compound & system & functional & remark & ⁶⁷Zn C_Q [MHz] \\
\hline
amorphous InZnO_x (In/Zn = 1/3) & Zn atom (bonded to 5 O; 3.01 Å from the defect) at interstitial H (charge -1; as H on metal; nearest metals Zn at 1.7 Å, Zn at 1.8 Å, Zn at 2.5 Å, Zn at 2.6 Å and Zn at 3.0 Å) & HSE06 on r²SCAN geometries & such values missed their lab check; a learned potential made the glass; usually not the lowest form at this charge; includes a lasting rearrangement of the glass & 21.5 \\